HSE06 on r2SCAN geometries gives an O atom (bonded to 1 In and 2 Ga; to 2 Ga and 1 Zn without the defect; 1.94 Å from the defect) at an O vacancy (charge +2; the missing O was bonded to 2 Ga and 2 Zn; nearest metals Ga at 2.1 Å, Zn at 2.2 Å, Zn at 2.3 Å, Ga at 2.3 Å and In at 3.4 Å) in amorphous InGaZnO4 quenched at 3 K/ps (remark: such values missed their lab check; a learned potential made the glass; the sign means little, as η is near 1) a quadrupole coupling C_Q of ¹⁷O of 4.15 MHz.